DFT results

Formula	Symmetry	Functional	Lattice constant a [Å]	Lattice constant c [Å]
TaMo3S8	P-6m2	r2SCAN+D3(BJ)	3.209	24.58